Computed values

Crystal & Space group & System & Method & ΔE_sub [eV] \\
\hline
Zn₂KBO₃Br₂ & R32 & Cd substitutional on Zn, substitution level 1/14 & GGA-PBEsol & 0.80 \\